Computed values

According to PET-OMat-S (machine-learned potential), a (101̄0) slab of ScPd₄Ga₂Al (space group #166) (3.8 Å film) has a surface energy per unit area of 1.23 J/m^2.